When substitutional P on W sites at the (114)[1-10] symmetric tilt grain boundary of C11b-WSi2 (one solute per 0.82 nm² of boundary area) is calculated with RPBE (remark: not checked against measurements), the free-surface minus interface segregation energy per solute atom (Rice-Wang, negative = embrittling), with the most stable site on either fracture surface is -2.45 eV.

When interstitial O in diamond cubic Si [Fd-3m] (with the pure elements as reservoirs) is calculated with r2SCAN with HSE06 band edges (remark: a lower state may be missing; not checked against measurements), the defect formation energy at mid-gap is -2.64 eV and the favored charge state for the Fermi level at the gap center is 0.00 e.

When the etch step (*N)2(*NH)GeF + H2O(g) → (*N)2GeF(OH)···*NH2 (H2O adding across the Ge-N back bond (to *NH); Ge in place of the reacting Si atom) on β-Si3N4(0001) with surface group densities of 6.0 nm⁻² for NH2 and 6.0 nm⁻² for NH (computational cell spanning 1.50 nm² in the surface plane) is calculated with RPBE//r2SCAN+rVV10 (remark: r2SCAN+rVV10 missed its lab check on barriers), the forward barrier from the adsorbed state is 1.79 eV, the saddle-point energy relative to the separated-reactant asymptote is 1.59 eV and the ΔE‡_rev is 0.75 eV.

When CH3NH* on Al-terminated RuAl(100) is calculated with rev-vdW-DF2 (remark: this method missed its lab check), the energy of formation from CH4(g), NH3(g) and H2(g) is -0.15 eV.

When orthorhombic Pca2_1 ZrO2 with La and Al on 3.12% and 3.12% of the cation sites and compensating V_O on 1.56% of the O sites (no applied stress, one SQS realization with cell contents Zr30LaAlO63) is calculated with r2SCAN+rVV10, the density is 5.984 g/cm3 and the effective polar-mode frequency is 301 cm-1.

We ran r2SCAN on the H interstitial in NiSi [Pnma] (energetically preferred site, H with 3 Ni and 2 Si neighbors, referenced to H2 gas) (remark: not checked against measurements) and found that its energy of solution ΔE_sol (ZPE not included) is 1.03 eV and its solution energy E_sol including zero-point energy is 1.05 eV.

When RP-structured Ca3Zr2O7 ((001) film at +2% biaxial strain, space group Cmc21, the ideal Ruddlesden-Popper cell's axes a ≤ b) is calculated with r2SCAN+rVV10 (remark: not checked against measurements), the avg. Zr polar shift ∥ a is 0.052 Å, the mean polar off-centring of zirconium along the b axis is 0.052 Å, the mean Zr polar displacement along the c axis is 0.000 Å and the polarization estimated from nominal ionic charges is 15.6 μC/cm2.

We ran HSE06 on r2SCAN+rVV10 geometries on tetragonal P42/nmc ZrO2 with Ga and Nb substituting 3.12% and 3.12% of the cations, respectively (no applied stress, one SQS realization with cell contents Zr30GaNbO64) (remark: not checked against measurements) and found that its calculated energy band gap (counting any defect levels) is 4.9 eV.